According to PW91, tantalum ruthenium nitride (Ta2RuN3) (P-6) has an E_f of -0.43 eV atom⁻¹. At the PBE level, palladium platinum silicide (Pd3Pt3Si2) (Pmmm) (remark: doubtful: it includes the strain energy of another functional's geometry) shows an E_f of -0.37 eV atom⁻¹. According to PBE, BaSrMg4Sb4 (P-3m1) has an E_f of -0.76 eV atom⁻¹. According to PBE, intermetallic RuCo3 (Cmmm) has an E_f of 0.15 eV atom⁻¹. At the PBE level, lanthanum nickel silicide (La2Ni9Si6) (P6/mmm) shows an E_f of -0.50 eV atom⁻¹. According to PBE, rhodium gold germanide (RhAuGe2) (Pmn21) has an E_f of -0.23 eV atom⁻¹. At the optB86b-vdW level, B1 ScN (remark: doubtful: it includes the strain energy of another functional's geometry) shows an E_f of -2.16 eV atom⁻¹. In experiments on it, the formation enthalpy is -68 kcal/mol (298 K). At the PBE level, intermetallic NdFeGaAl3 (Pmma) shows an E_f of -0.42 eV atom⁻¹. At the PBE+U level, HgV3O7 (R-3) shows an E_f of -2.08 eV atom⁻¹. At the PET-OMAD-S (machine-learned potential) level, HfTi3C2N2 (Pmm2) shows an E_f of -1.49 eV atom⁻¹. At the PET-OMAD-S (machine-learned potential) level, Al7P2As5 (R3m) shows an E_f of -0.46 eV atom⁻¹. According to PBE, tantalum vanadium carbide (Ta3VC4) (P21/m) (remark: doubtful: it includes the strain energy of another functional's geometry) has an E_f of -0.59 eV atom⁻¹. At the PBE+D3(BJ) level, Sn2S3Se (P-3m1) (remark: doubtful: it relaxed to a cell whose proportions differ from the given one's by over 8%) shows an E_f of -0.24 eV atom⁻¹. According to r2SCAN, tin bismuth tantalum oxide (Sn2BiTaO6) (Fm-3m) has an E_f of -1.55 eV atom⁻¹. According to PBE, Si3GeSn2 (Imm2) has an E_f of 0.13 eV atom⁻¹. At the LDA level, Sr6SiGeO2 (Imm2) (remark: doubtful: it includes the strain energy of another functional's geometry) shows an E_f of -1.53 eV atom⁻¹. At the PET-OMat-S (machine-learned potential) level, silver scandium sulfide (AgScS2) (R3m) shows an E_f of -1.23 eV atom⁻¹. According to PBE+D3(BJ), GeSi3O8 (R3m) (remark: doubtful: it includes the strain energy of another functional's geometry) has an E_f of -2.33 eV atom⁻¹. At the PBE level, SnGe2Te3 (Cm) shows an E_f of -0.15 eV atom⁻¹. At the r2SCAN level, Cs2HfTiBr6 (P-3m1) (remark: doubtful: it includes the strain energy of another functional's geometry) shows an E_f of -1.71 eV atom⁻¹. According to PBE, Pt2Ni2GeSi3 (Pm) (remark: doubtful: it includes the strain energy of another functional's geometry) has an E_f of -0.51 eV atom⁻¹. At the PBE level, Cd3SSe2 (I-4m2) shows an E_f of -0.62 eV atom⁻¹. According to PBEsol, TlGeBrI2 (Cm) has an E_f of -0.63 eV atom⁻¹. At the PBE level, full-Heusler CrRu2Al (Fm-3m) (remark: not the ground state; doubtful: it includes the strain energy of another functional's geometry) shows an E_f of -0.31 eV atom⁻¹.